First-principles data

Calculations on C2Lu3 (No. 164) with r²SCAN yield a ρ × λ parallel to the c axis of 158.7 10⁻¹⁶ Ω m².